compound	symmetry	case	theory	remark	interatomic distance of the most elongated B-As neighbor pair at 12.5% strain in tension [Å]	interatomic distance of the most elongated B-As neighbor pair at 13.8% strain in tension [Å]	interatomic distance of the most elongated B-As neighbor pair at 15% strain in tension [Å]	interatomic distance of the most elongated B-As neighbor pair at 17.5% strain in tension [Å]	interatomic distance of the most elongated B-As neighbor pair at 20% strain in tension [Å]
gallium(III) arsenide	F-43m, No. 216	ordered substitutional alloy with B occupying 1/8 of the Ga sites, neutral Ga7BAs8 cell of symmetry F-43m, in tension along [111], other stresses relaxed	r²SCAN	the structure may change to another form before the highest stress	3.267	3.385	3.465	3.636	3.794